{"compound": "Ba3Pd4Zn2In2", "space_group": "P-3m1", "method": "r²SCAN", "mean Bader charge (Ba) [e]": 1.23, "mean Bader charge (Pd) [e]": -1.04, "mean Bader charge (Zn) [e]": -0.13, "mean Bader charge (In) [e]": 0.37}